First-principles data

r²SCAN+U gives RaCo2(PO4)2 in P-3 a largest atomic moment of 2.50 μB, a magnetisation of 0.00 T and a lead of parallel spins over the best other order of -2 meV per magnetic atom. r2SCAN gives Rb2NiAuO4 in Amm2 a largest atomic moment of 0.71 μB, a magnetisation of 0.00 T and a lead of parallel spins over the best other order of -5 meV per magnetic atom.